Computed values

At the DFT-PBEsol level, V_O× (next to 1 Ge, 1 Si and 1 Ti) in orthorhombic GeO8SiTi2 in #71 (36-atom cell, from the pure elements) shows a defect formation enthalpy ΔH_f of 4.43 eV.
At the DFT-PBE level, monoclinic GeO6SiZr in #3 (remark: doubtful: it includes the strain energy of another functional's geometry) shows a mixing energy relative to ZrSi2O6 and ZrGe2O6 in the C222 structure of 4.018 meV atom⁻¹.